* LaAgSb (lanthanum silver antimonide) [P63/mmc], substitutional Ge on the Sb site (Ge_Sb), 1 in every 12 substituted: DFT-r2SCAN lattice parameter a 4.697 Å, unit cell dimension c 17.02 Å, mean dopant–neighbour distance over the 3 closest atoms 2.679 Å, atomic volume change ΔΩ/Ω0 -0.940 %
* elpasolite Cs2KCuF6, substitutional S on the F site (S_F), 1 in every 24 substituted: PBE0-1/3 total spin moment ms of the cell 9 Bohr magnetons, largest local magnetic moment (spin contribution) 1.369 Bohr magnetons
* Bi6MoO12 (bismuth molybdenum oxide) [R-3]: HSEsol theoretical width of the largest electronic gap close to EF 2.823 eV, theoretical HOMO-LUMO energy gap ΔEHL 2.823 eV
* La3V2N6 (lanthanum vanadium nitride) [I4/mmm], (101) face, 11.4 Å thick film: HSEsol E_vac − EF 2.97 eV